Calculated properties

At the RPBE ΔSCF on r²SCAN+rVV10 geometries level, an N atom (bonded to 2 C and Hf; N-C 1.45 Å, N-Hf 2.14 Å) of intact adsorbed Hf(NMe2)4 on H_fcc/Ru(0001) at θ_H = 1 (θ = 0.99 nm⁻²) (remark: not checked against measurements; partly dissociated, with a bond stretched by over 18%; a bond of the surface opens) shows a core-level N 1s binding-energy shift (relative to N bonded to 2 C and Hf in gaseous Hf(NMe2)4, after adding the adsorbate-free surface's work function) of -0.80 eV.
At the r²SCAN level, an ordered alloy with Ti on 1 of 16 Ge sites in Ge in Fd-3m (neutral Ge15Ti cell of symmetry F-43m, in tension along [111], other stresses relaxed) shows a true tensile stress (at 1% tensile strain) of 1.16 GPa, a true tensile stress (at 2.5% tensile strain) of 2.80 GPa, a true tensile stress (at 5% tensile strain) of 5.48 GPa, a true tensile stress (at 7.5% tensile strain) of 7.83 GPa, a true tensile stress (at 10% tensile strain) of 9.83 GPa and a true tensile stress (at 12.5% tensile strain) of 11.3 GPa.
According to rev-vdW-DF2//r²SCAN+rVV10, CoCp(CO)2 adsorbed on Si(100)-(2×1), with one F on each dimer atom (coverage 0.85 per nm², intact) (remark: not checked against measurements; at best metastable, as a reacted form is lower in r2SCAN+rVV10) has an adsorption energy (negative if bound) of -0.51 eV.
According to transition-state theory on rev-vdW-DF2//r²SCAN+rVV10, the reaction Ru(tmm)(CO)3 → Ru(tmm)(CO)2* + CO (Ru(tmm)(CO)3 = tricarbonyl(trimethylenemethane)ruthenium) at a full inhibitor layer of (dimethylamino)trimethylsilane (bound by SiMe3(NMe2) + H* → SiC3H9* + C2H7N; 3.0 per nm²), less one molecule per cell, on hydroxylated m-ZrO₂(1̄11) surface (4.5 bridging OH/nm²) (surface cell area 1.33 nm², p = 10 Pa) (remark: not checked against measurements; an unconfirmed saddle; with estimated vibrations) has a Arrhenius activation energy of the reaction from the adsorbed state (250 °C) of 2.04 eV, a log10 of the rate constant of the reaction from the adsorbed state in s⁻¹ (250 °C) of -6.9, a log10 of the reverse rate constant in s⁻¹ (250 °C) of 10.4 and a log10 of the reaction probability per collision (250 °C) of -18.1.
According to LAK on r²SCAN geometries, an H atom (neighbours Ga at 1.55 Å (which has 3 O); nearest O at 2.68 and 2.81 Å) at an O vacancy holding one H (charge +1; as H on metal; the missing O was bonded to 3 In and 1 Ga; nearest metals Ga at 1.9 Å, In at 2.5 Å, In at 2.5 Å, In at 2.6 Å and Ga at 3.3 Å) in low-density amorphous structure of InGaZnO₄ at 5.53 grams per cubic centimetre (remark: such values missed their lab check, which had only other elements; a learned potential made the glass) has a quadrupole coupling C_Q of ²H of 0.086 MHz and a field-gradient asymmetry η of 0.06.
According to ωB97M-V//ωB97X-D3(BJ), the gas-phase dissociative ionization e⁻ + CuCp(CNMe) → Cu(CNMe)⁺ + Cp + 2 e⁻ (CNMe: methyl isocyanide) (remark: not checked against measurements) has a thermochemical threshold energy at 0 K of 9.07 eV.
At the r²SCAN+rVV10 level, Cl on Se's site in free-standing monolayer 2H-WSe2 shows a most stable charge with Fermi level in mid gap of 1 e.
According to CCSD(T)//PBE0-D3(BJ), the gas-phase reaction SiBr3I → SiBr3 + I has a reaction enthalpy at 298 K of 287.3 kJ/mol.
At the r²SCAN+rVV10 level, atomic Cl adsorbed on α-cristobalite SiO2(101) with 2.4 OSiMe3 and 2.4 OH per nm² (θ = 0.61 nm⁻²) (remark: one of several forms of this termination; at best metastable, as a reacted form is lower in r2SCAN+rVV10) shows a deformation energy of the surface of 0.44 eV, an interaction energy of the deformed adsorbate and surface of -1.08 eV, a nonlocal dispersion term of the adsorption energy of -0.16 eV, a zero-point energy change on adsorption of 0.02 eV and a highest harmonic wavenumber of the adsorbate of 167 cm-1.
According to PBE0-D3(BJ)//ωB97X-D3(BJ), gaseous Fe(allyl)2⁻ (quartet, anion of: bis(allyl)iron) (remark: a ground state's spin is unsure) has an electronic energy of the doublet relative to the quartet of 0.26 eV.
At the PBEsol on r²SCAN+rVV10 geometries level, a free-standing Hf₀.₅Zr₀.₅O₂ slab (parent phase: polar orthorhombic Pca21, orientation: (010), cation layers: 7) (polar axis along c, alternating Hf and Zr planes, clean surfaces) (remark: not checked against measurements) shows a surface energy (mean of both faces) of 1.9 J/m², an energy relative to the bulk monoclinic (P21/c) phase of 511.3 meV per cation, an energy of the crystal that it was cut from relative to the bulk monoclinic (P21/c) phase of 55.2 meV per cation and a magnitude of the difference between its faces' vacuum levels of 0.10 eV.
At the ωB97M-V//ωB97X-D3(BJ) level, gaseous Bi(OH)2 (name: dihydroxobismuth) shows a change in the cation's energy on relaxing from the neutral's geometry of -0.47 eV and a change in the anion's energy on relaxing from the neutral's geometry of -0.25 eV.
At the B2GP-PLYP-D3(BJ)//ωB97X-D3(BJ) level, the gas-phase dissociative ionization e⁻ + SnF4(PMe3) → SnF4 + PMe3⁺ + 2 e⁻ (remark: not checked against measurements) shows a thermochemical threshold energy at 0 K of 9.17 eV.
According to TASK on r²SCAN+rVV10 geometries, a shorted metal-ferroelectric-metal structure of Pca2_1 Hf₀.₅Zr₀.₅O₂(001) with Ti-terminated TiN(111) as top and bottom electrodes (8 cation planes thick, ordered alloy, rock-salt TiN strained to fit the film, abrupt single-domain model, polarization counted from cubic fluorite, with 1 O removed for each outermost cation at its top interface, at the top electrode) (remark: the same calculation in r2SCAN+rVV10 missed its lab check; a band edge is near the Fermi level in r2SCAN+rVV10, so carriers may spill into the film; includes any change in the interface's bonding) has a change in the electron barrier on polarization switching (pointing away from the electrode minus toward it) of 1.35 eV.
According to RPBE//r²SCAN+rVV10, the reaction Cu(dmae)* + Cl* + Hdmae(g) → Cu(dmae)2* + HCl(g) (dmae = 2-dimethylaminoethoxide) at a top Cu atom (originally bonded to 4 Cl) on (001) CuCl₂ surface (1.67 nm² surface cell) (remark: not checked against measurements; a ligand is more a radical than an anion; a lower magnetic state may exist; a state may be metastable; its electronic state is in doubt) has a reaction energy of the ligand's uptake of 0.97 eV.
According to PBEsol + Boltzmann transport, tetragonal V₃B₂ in No. 127 (remark: the same calculation in r2SCAN missed its lab check) has a phonon-limited resistivity at 295 K (along a) of 11.1 μΩ cm, a phonon-limited resistivity at 295 K (along c) of 6.46 μΩ cm and a phonon-limited resistivity at 295 K (averaged over directions) of 8.94 μΩ cm.
At the B2GP-PLYP-D3(BJ)//ωB97X-D3(BJ) level, the gas-phase ion-pair formation e⁻ + Ru(CO)4(CNMe) → Ru(CO)3(CNMe)⁻ + CO⁺ + e⁻ (CNMe: methyl isocyanide) (remark: not checked against measurements) shows a thermochemical threshold energy at 0 K of 14.09 eV.
According to r²SCAN, the fcc Cu(111) / Y-terminated C15 Al2Y(111) junction (stacking from bottom to top, 19:4 coincidence cell, strain ≤ 0.4%, close-packed rows rotated by 23° from one crystal to the next) (remark: this method missed its lab check; an idealized interface) has a work of adhesion (between the lower Cu and the upper Al2Y) of 2.55 J/m².
At the r²SCAN level, an In atom (bonded to 6 O; to 5 O without the defect; 3.86 Å from the defect) at an O vacancy holding one H (charge +1; as H on metal; the missing O was bonded to 1 Ga and 2 Zn; nearest metals Ga at 1.9 Å, Zn at 2.0 Å, Zn at 2.3 Å, In at 3.0 Å and Ga at 3.4 Å) in amorphous In-Ga-Zn-O (In:Ga:Zn = 5:1:3) (remark: not checked against measurements; a learned potential made the glass; without the cell's charged background, about 0.2 eV higher per unit of positive charge; with the core hole its sign may differ) shows an initial-state In 1s binding-energy shift (relative to its element's mean in the defect-free film) of -0.30 eV and an initial-state In 1s binding-energy shift (relative to the same atom without the defect) of 0.08 eV.
At the r²SCAN level, H interstitial near Si₃N₄ on both polar faces of Al₀.₂₅Ga₀.₇₅N (1.7 Å into the amorphous Si3N4 from interface 1, the metal face, (0001), of Al0.25Ga0.75N against Si3N4, bonded to 1 N at charge +1, bonded to 1 Ga at charge -1) (remark: one site in one model; shallow levels aren't counted; the defect moves or rebonds away from this site) shows a stable charge with the Fermi level at the VBM of Al0.25Ga0.75N of 1 e and a stable charge with the Fermi level at the CBM of Al0.25Ga0.75N of -1 e.
At the HSE06-D3(BJ)//r²SCAN+rVV10 level, the reaction Hf(NEtMe)4 → Hf(NEtMe)3* + NEtMe* (Hf(NEtMe)4 = tetrakis(ethylmethylamido)hafnium) on a-Ta₂O₅ (4.7 OH/nm²) (1.27 nm² supercell) (remark: r2SCAN+rVV10 missed its lab check on barriers; crowded by its periodic images; one patch of a glass that a learned potential made; other bonds change too; the slab has a lower form) shows an activation barrier (from the adsorbed state) of 0.75 eV.
At the CCSD(T) with measured sublimation enthalpies level, the reaction Ir(CH2CHCHCH2)Cp(g) + 9 NH3(g) → Ir(s) + 9 HCN(g) + 29/2 H2(g) shows a reaction enthalpy at 298 K of 13.94 eV.
According to DD-PBE0 on HSE06 geometries, a N self-interstitial in beta-trisilicon tetranitride in No. 176 (0 charge state, S = 1/2, symmetry close to Cs) has a net spin on all the N atoms of 0.94 electrons and a net spin on all the Si atoms of 0.06 electrons.
According to harmonic transition-state theory on rev-vdW-DF2, the elementary step AlH(CH₃)Cl* → AlHCl* + CH₃* on Al₃Sc(111) with mixed Al/Sc termination (remark: this method missed its lab check on barriers) has a log10 of the forward rate constant in s⁻¹ (200 °C) of 5.1, a log10 of the forward rate constant in s⁻¹ (300 °C) of 6.4, a log10 of the forward rate constant in s⁻¹ (400 °C) of 7.3, a log10 of the backward rate constant in s⁻¹ (300 °C, per site at unit coverages) of 7.6 and a log10 of the reaction probability per collision from the gas (300 °C) of 0.0.